Formula  Case  Theory  Lowest Wiberg bond order from Ru to the ligand's phosphoryl O  Highest Wiberg bond order from Ru to the ligand's phosphoryl O  Lowest Ru–OH2 Wiberg bond index  Largest Ru–O(water) Wiberg bond index
aqueous [Ru(P$_2$O$_7$)(H$_2$O)$_4$]⁻ ion  octahedral, doublet, ligand bound by 2 phosphoryl O; ligand, in any protonation state: pyrophosphate  ωB97M-V/SMD//B3LYP-D4 with no outer waters  0.51  0.56  0.30  0.35